Computed values

compound	symmetry	system	theory	result
SrPd2As2P2	Immm	-	optB88-vdW	N(E) within ~0.4 eV of E_F 0.308 states/eV per atom
HfTi2Pt2NiAl3	Amm2	-	DFT-PBEsol	N(E) within ~0.4 eV of E_F 0.563 states/eV per atom; shear modulus (VRH average) 72.11 GPa; VRH Young's modulus 189.0 GPa; maximum zone-centre phonon frequency ω_max of the modelled cell 345.5 cm-1; Poisson's ratio from the Hill-averaged bulk and shear moduli 0.311; aggregate compressional wave velocity V_P 5.233 km/s
La6CO5	C2/m	neutral native oxygen interstitial, 36-atom cell	optB88-vdW	N(E) within ~0.4 eV of E_F 0.334 states/eV per atom
L12 Ni3Ge	Pm-3m	Pb substituting for Ge, 1 in 8	SG4	N(E) within ~0.4 eV of E_F 0.729 states/eV per atom